Simulation summary

## Na2Bi2O2SSe (Cm)
vdW-DF-cx results
remark: doubtful: it includes the strain energy of another functional's geometry
E_f: -1.03 eV atom⁻¹

## V2CrSi6 (C222)
MACE-MPA-0 (machine-learned potential) results
E_f: -0.46 eV atom⁻¹

## PtPdSb4 (Imma)
PET-MAD-S 1.6 (machine-learned potential) results
remark: doubtful: it relaxed to a cell whose proportions differ from the given one's by over 8%
average volume per atom: 24.2 A^3/atom

## PdPt3Si4 (Pm)
LDA results
density of electronic states g(E) within roughly 0.4 eV on either side of the Fermi level: 0.258 states/eV per atom

## C22H18Cl2N2Pd (P-1)
SevenNet-l3i5+D3(BJ) (machine-learned potential) results
frequency of the lowest Γ-point optical mode (negative values denote imaginary frequencies): 50.68 1/cm

## Ba2SrY3Ag3In3 (Imm2)
PBEsol results
E_f: -0.26 eV atom⁻¹

## zircon-type GdVO4, uniaxially strained by +0.5% along [110]
HSE06 results
magnetic moment per atom: 1.17 μB per atom

## PtAl5 (P-3m1)
rev-vdW-DF2 results
average volume per atom: 16.1 A^3/atom

## NbRu5Ge4 (P4/mmm)
r2SCAN results
density of electronic states g(E) within roughly 0.2 eV on either side of the Fermi level: 0.408 states/eV per atom

## Zr3VSi4C8 (P1)
optB88-vdW results
remark: doubtful: it includes the strain energy of another functional's geometry
E_f: -0.09 eV atom⁻¹

## CdTe (Pnma)
LDA results
calculated lowest direct bandgap: 0.871 eV
measured: CdTe (zinc blende, F-43m): band gap 1.5 eV

## Rb2CdSnTe4 (I-42m)
HSE06 results
E_f: -0.76 eV atom⁻¹

## Ni5AuAgIn5 (Cm)
PBEsol results
E_f: -0.11 eV atom⁻¹

## TiRh7 (Fm-3m), under biaxial strain of +1% in the (110) plane
PBEsol results
average volume per atom: 13.8 A^3/atom

## Rb4HfO4 (I-42m)
G0W0+BSE results
binding energy E_bind of the lowest momentum-direct exciton: 1.180 eV
index of refraction at 589 nm (excitons included): 1.647

## K3CeAs2S8 (P2_1/c)
HSE06 results
largest local magnetic moment (spin contribution): 0.971 μ_B